DFT results

We ran r2SCAN+U on α-MnMoO4-type CrVO4 and found that its Cr root mean square displacement (1D RMSD) at 298 K is 0.061 Å, its V root mean square displacement (1D RMSD) at 298 K is 0.061 Å and its O root mean square displacement (1D RMSD) at 298 K is 0.092 Å.
We ran r²SCAN on CuWO4 [P-1] and found that its Cu root mean square displacement (1D RMSD) at 298 K is 0.083 Å, its W root mean square displacement (1D RMSD) at 298 K is 0.071 Å and its O root mean square displacement (1D RMSD) at 298 K is 0.093 Å.
When YMnF5 [C2/c] is calculated with r2SCAN+U, the Y root mean square displacement (1D RMSD) at 298 K is 0.082 Å, the Mn root mean square displacement (1D RMSD) at 298 K is 0.090 Å and the F root mean square displacement (1D RMSD) at 298 K is 0.147 Å.
We ran r²SCAN on MgAl2GeN4 [I-42m] and found that its Mg root mean square displacement (1D RMSD) at 298 K is 0.066 Å, its Al root mean square displacement (1D RMSD) at 298 K is 0.058 Å, its Ge root mean square displacement (1D RMSD) at 298 K is 0.053 Å and its N root mean square displacement (1D RMSD) at 298 K is 0.062 Å.